Simulation summary

- cubic La₃CoSb (space group Pm3̄m, No. 221): r2SCAN+rVV10 total DOS at the Fermi energy calculated with SOC 0.64 per eV per atom